First-principles data

Task: estimate the r2SCAN result for CrCo5 [Cm].
Answer: density of states at the Fermi level 0.88 per eV per atom

Task: estimate the r2SCAN shifted to the HSE06 gap result for CaLa2TiO6 [P21/c].
Answer: lowest photon energy with direct absorption coefficient α_dir ≥ 1 μm⁻¹ 5.09 eV, theoretical absorption edge offset above Eg 0.11 eV, lowest photon energy with direct absorption coefficient α_dir ≥ 10 μm⁻¹ 5.24 eV, α at 589 nm (direct transitions only) 0.00 per μm and η_max of an ideal 0.5 μm thick solar cell (direct transitions only) 0.0 %

Q: What does r2SCAN give for Zr5Co2Rh [I4/mcm]?
A: The ε″ (interband, 3 eV) is 17 and the ε″ (interband, 5 eV) is 9.0.

Q: What does r2SCAN give for Zr6C3O2N [C2/m]?
A: The average volume per atom is 12.6 Å³/atom.

Task: estimate the r2SCAN result for SrGa2As2O7 [R32].
Answer: m*_DOS (electrons) 5.2 mₑ, effective density of states in the conduction band at 300 K 2.9e+20 per cm³, energy of the next conduction band above the lowest one 0.77 eV, effective mass (holes) 4.5 mₑ, mh* (DOS) 11 mₑ and effective density of states in the valence band at 300 K 8.9e+20 per cm³

Task: estimate the r2SCAN result for PdGeTeO6 [P-31c].
Answer: Bader volume averaged over Pd sites 14.7 Å3, Bader volume averaged over Ge sites 6.1 Å3, Bader volume averaged over Te sites 8.6 Å3 and Bader volume averaged over O sites 12.2 Å3

Task: estimate the r2SCAN result for BaMg10Ag2 [Fmmm].
Answer: density of states at the Fermi level 0.57 per eV per atom

Task: estimate the r2SCAN result for Zr6RhPt [I4/mmm].
Answer: total DOS at the Fermi energy calculated with SOC 0.78 per eV per atom and cohesive energy with SOC 5.98 eV/atom

Task: estimate the r2SCAN+rVV10 result for C36H20Fe4O12P2S2 [P-1].
Answer: theoretical Eg (direct) 2.52 eV

Task: estimate the r2SCAN result for Ta3InC [Cmcm].
Answer: n(Ta 5d) per atom summed over filled states 3.9, normalized first moment of the occupied Ta 5d projected density of states about EF -2.87 eV, n(In 5s) per atom summed over filled states 1.1, normalized first moment of the occupied In 5s projected density of states about EF -7.01 eV, n(In 5p) per atom summed over filled states 2.4 and normalized first moment of the occupied In 5p projected density of states about EF -3.49 eV

Task: estimate the r2SCAN result for Sr2Pd4AgGa3 [P-4m2].
Answer: closest Pd–Ga contact distance 2.48 Å, closest Pd–Ag contact distance 2.67 Å and closest Sr–Pd contact distance 3.32 Å

Q: What does r2SCAN give for Cr6Ni16Si7 G phase (remark: metallic, and in good metals electrons carry most of the heat)?
A: The Pugh's ratio B/G is 1.87, the compressional wave velocity is 6.69 km/s, the vt is 3.74 km/s, the Debye sound velocity vD is 4.16 km/s, the Debye temperature (ΘD) is 547 K and the lower limit of lattice thermal conductivity is 1.5 W/(m K).

Q: What does r2SCAN give for Ti3MoAs4 [P-3m1]?
A: The unscreened plasma frequency is 1.88 eV, the r.m.s. Fermi speed is 2.17 ×10⁵ m/s, the λ × ρ0 is 32.7 ×10⁻¹⁶ Ω m², the ωp,min is 1.33 eV, the largest intraband plasma frequency is 2.10 eV and the ρλ along the most favorable axis is 27.1 ×10⁻¹⁶ Ω m².

Q: What does HSE06+SOC give for CuHg2InS4 [Pmn21]?
A: The effective mass of holes mh along the highest-mass direction is 1.5 mₑ, the mh* (DOS) is 1.3 mₑ and the effective density of states in the valence band at 300 K is 3.7e+19 per cm³.

Task: estimate the r2SCAN result for Ni5GaAl2 [I4/mmm].
Answer: n(Ni 3d) per atom summed over filled states 8.9, normalized first moment of the occupied Ni 3d projected density of states about EF -2.08 eV, n(Ga 4s) per atom summed over filled states 1.2, normalized first moment of the occupied Ga 4s projected density of states about EF -7.78 eV, n(Ga 4p) per atom summed over filled states 2.6 and normalized first moment of the occupied Ga 4p projected density of states about EF -4.31 eV

Task: estimate the r2SCAN+U result for CuV2(PO4)3 [C2].
Answer: net magnetization 0.11 T and spin polarization at EF 100 %